Calculated properties

1. cobalt manganese sulfide CoMnS4 in P2_1/c: DFT (r2SCAN) field gradient Vzz (Co) -2.55 ×10²¹ V/m², field gradient's asymmetry (Co) 0.85, quadrupole coupling size (Co) 25.9 MHz, highest NQR line (Co) 5.13 MHz, field gradient Vzz (Mn) -4.93 ×10²¹ V/m², field gradient's asymmetry (Mn) 0.54
2. C12H14Cl4N4O2Pt in P-1: r2SCAN+rVV10 energy of formation -0.3 eV/atom
3. rhodium selenide RhSe in R3m: DFT (r2SCAN) mean Bader charge (Rh) 0.21 e, mean Bader charge (Se) -0.21 e
4. Sc6PdSn2 intermetallic in P-62m: DFT (r2SCAN) states at the Fermi level per eV per atom of its element (Sc 3d) 0.82, states at the Fermi level per eV per atom of its element (Pd 4d) 0.088, states at the Fermi level per eV per atom of its element (Sn 5s) 0.009, states at the Fermi level per eV per atom of its element (Sn 5p) 0.25